First-principles data

According to TM, Bi(Mn) in L10 AlMn (substitution level 1/16) (remark: doubtful: it includes the strain energy of another functional's geometry) has a ΔE_sub of 3.4 eV.
At the r²SCAN+rVV10 level, Cd(Ga) (4-fold site) in Sc3RuCoGa4 intermetallic (space group P3) (substitution level 1/12) shows a ΔE_sub of 1.2 eV.
At the rev-vdW-DF2 level, Ge(Nb) in A15 IrNb3 (substitution level 1/24) (remark: doubtful: it includes the strain energy of another functional's geometry) shows a ΔE_sub of 0.5 eV.
According to rev-vdW-DF2, I(Te) (next to 3 Ca and 3 Sr) in strontium calcium telluride SrCa2Te3 (space group P-3m1) (substitution level 1/12) (remark: doubtful: it includes the strain energy of another functional's geometry) has a ΔE_sub of 0.8 eV.